## Sc3In3Al2N8 (P3m1), Zn substituting for Al (site 2 of 2), 1 in 4
DFT-PBEsol results
theoretical max. energy gap near E_F: 1.370 eV
theoretical highest occupied to lowest unoccupied eigenvalue gap: 0.000 eV

## Bi2O2Te (I4/mmm), Br substituting for Te, 1 in 5
DFT (r2SCAN) results
theoretical max. energy gap near E_F: 0.556 eV
theoretical highest occupied to lowest unoccupied eigenvalue gap: 0.000 eV

## LiK2BO3 (P1)
AK13 results
theoretical max. energy gap near E_F: 7.176 eV
theoretical highest occupied to lowest unoccupied eigenvalue gap: 7.176 eV

## MgZn7O8 (magnesium zinc oxide) (C2/m), point defect Va(O)⁰ (site 1 of 4), 48-atom cell
hybrid DFT (HSE06) results
theoretical max. energy gap near E_F: 1.898 eV
theoretical highest occupied to lowest unoccupied eigenvalue gap: 1.898 eV

## MgLa2GeO6 (R-3), Sb substituting for Ge, 1 in 7
DFT (r2SCAN) results
theoretical max. energy gap near E_F: 3.851 eV
theoretical highest occupied to lowest unoccupied eigenvalue gap: 0.509 eV

## PbSe2 (I4/mcm), Be substituting for Pb, 1 in 8
HSEsol results
theoretical max. energy gap near E_F: 0.336 eV
theoretical highest occupied to lowest unoccupied eigenvalue gap: 0.336 eV

## Ba3W2O9 (R-3c), Sb substituting for W, 1 in 4
hybrid DFT (HSE06) results
theoretical max. energy gap near E_F: 4.218 eV
theoretical highest occupied to lowest unoccupied eigenvalue gap: 0.918 eV
total spin moment m_s of the cell: 1 μB
maximum local spin moment: 0.286 μB

## Mg4SeTe3 (R3m), Br substituting for Se, 1 in 4
PBE0-1/3 results
remark: doubtful
theoretical max. energy gap near E_F: 2.817 eV
total spin moment m_s of the cell: 0.000 μB
maximum local spin moment: 0.000 μB